Computed values

Rb2TlBr3 [Immm], (001) surface, 21.5 Å film by LDA => calculated lowest direct bandgap 3.453 eV
TiCrAgS4 [No. 24], neutral silver-on-chromium antisite, 28 atoms per supercell by PBEsol+DMFT => maximum PM-phase persistent d-shell moment 3.049 μB, largest unscreened (instantaneous) d-shell local moment 3.279 μB